DFT results

r²SCAN run on PdAl4Si (space group I41/amd), (110) surface, 4.2 Å film finished: E_vac − EF = 4.51 eV